DFT results

compound  system  method  remark  relative activation energy for vacancy hopping vs Ru (barrier difference less binding) [eV]
phosphorus in place of an ruthenium atom in amorphous Ru72B28  unweighted average over sites  DFT (r2SCAN)  this method missed its lab check; a learned potential made the glass; some hops differ from the host atom's; some hops end in hardly any well; only 2 sites gave a value; sites were chosen for an easy hop of the host's atom  0.11
V on Ru's site in amorphous Ru50Ti50  mean over sites  RPBE on r2SCAN geometries  the same calculation in r2SCAN missed its lab check; a learned potential made the glass; sites were chosen for an easy hop of the host's atom  0.07
Li on Ru's site in amorphous Ru50Zr50  mean over sites  DFT (r2SCAN)  this method missed its lab check; a learned potential made the glass; some hops end in hardly any well; sites were chosen for an easy hop of the host's atom  -0.33